DFT results

intermetallic AuAl2 (Fm-3m), bound C–vacancy pair, with the vacancy on the Au site, by RPBE on rescaled r²SCAN geometries (remark: not checked against measurements) → log₁₀(N_vac/N_host) for a trapped C fraction of 0.5 at T = 100 °C -30.9, log₁₀(N_vac/N_host) for a trapped C fraction of 0.5 at T = 400 °C -17.9, log₁₀(N_vac/N_host) for a trapped C fraction of 0.5 at T = 800 °C -11.9
intermetallic TiAl3 (I4/mmm), bound C–vacancy pair, with the vacancy on the Al site,, the lowest of the inequivalent Al sites by r²SCAN+rVV10 on rescaled r²SCAN geometries (remark: not checked against measurements) → log₁₀(N_vac/N_host) for a trapped C fraction of 0.5 at T = 100 °C -8.3, log₁₀(N_vac/N_host) for a trapped C fraction of 0.5 at T = 400 °C -5.0, log₁₀(N_vac/N_host) for a trapped C fraction of 0.5 at T = 800 °C -3.5